Computed values

| compound | space group | case | theory | remark | result |
|---|---|---|---|---|---|
| CaLaCuGa | - | film with its surfaces parallel to the (110) planes, about 10 Å thick, with Mg for the outermost Ca | HISS | - | calculated band gap 0.00 eV |
| trigonal MnFe2Co2 | P3m1 | Al incorporated on the Co sublattice (site 4 of 4), 25% Al | r2SCAN | - | density of states within about 0.4 eV of the Fermi level 0.998 states/eV per atom; spin polarisation near the Fermi level -35.27 %; net spin moment of the cell 19.22 μB; largest spin moment on one atom 2.822 μB |
| orthorhombic HfTi2N2(100) surface | Immm | 7.7 Å film | r2SCAN | - | density of states within about 0.2 eV of the Fermi level 0.806 states/eV per atom |
| monoclinic LaAuO3 | P21/m | Mg incorporated on the Au sublattice, 1 in 6 | HSE06 | - | calculated widest gap near the Fermi level 2.840 eV; calculated gap between filled and empty levels 0.059 eV; net spin moment of the cell 1 μB; largest spin moment on one atom 0.268 μB |
| Ni6In2C | Fm-3m | neutral In vacancy, 36-atom cell, from the pure elements | PBEsol | - | formation energy 2.15 eV |
| tetragonal Nb8Mo(110) surface | I4/mmm | 13.8 Å film | BEEF-vdW | - | density of states within about 0.2 eV of the Fermi level 1.318 states/eV per atom |
| Ti3Co2Al | P4/mmm | - | MACE-MPA-0 (machine-learned potential) | - | bulk modulus 155 GPa |
| TaNb4VC3 | P3m1 | B substituting for C (next to 3 Nb and 3 V), 1 in 12 | HSE03 | - | density of states within about 0.4 eV of the Fermi level 0.332 states/eV per atom |
| tetragonal TiPdNiAu(100) surface | I-4m2 | 11.5 Å film | EAM (force field) | - | surface energy 1.40 J/m² |
| triclinic Cs2ThH2S4(110) surface | P-1 | 13.1 Å film | r2SCAN+SOC | - | electron affinity 1.91 eV |
| rhombohedral Pb2TiSnO6 | R3 | neutral Pb vacancy (site 1 of 2), 30-atom cell, from the pure elements | HSE06 | doubtful: it relaxed to a cell whose proportions differ from the given one's by over 8% | formation energy 4.60 eV |
| tetragonal LaCoPdP2(110) surface | P4/nmm | 6.2 Å film | TM | - | work function 3.86 eV |